First-principles data

Crystal, System, Theory, Remark, Result
amorphous SiO2 with 4.1 OH per nm², "etch step (*O)2Si(OH)2 + HCl(g) → (*O)2SiCl(OH) + H2O(g) (HCl replacing OH), at a site where one Si atom starts bonded to O at 1.60, O at 1.63, O at 1.64, O at 1.64 Å, 1.45 nm² cell", rev-vdW-DF2//r²SCAN+rVV10, "not checked against measurements; one patch of a glass that a learned potential made; one site of one small amorphous model; the surface is metastable, as it has a lower form", "adsorption energy before reaction (negative if bound) -0.30 eV; reaction energy (from the separated reactants to the separated products) 0.33 eV; reaction energy (from the separated reactants to the adsorbed products, before desorption) 0.33 eV; desorption energy of the gaseous product -0.01 eV"
dimer-reconstructed Si(100)-(2×1) surface with each dimer atom capped by one Cl, "etch step (*Si)SiCl3 + HCl(g) → *SiH + SiCl4(g) (HCl breaking the last Si-Si back bond; once the site has reacted with 2 Cl2; Ge in place of one of the site's Si neighbours), 1.18 nm² cell", HSE06-D3(BJ)//r²SCAN+rVV10 with a ωB97M-V cluster correction, not checked against measurements; includes the strain of a crowded layer, adsorption energy before reaction (negative if bound) -0.20 eV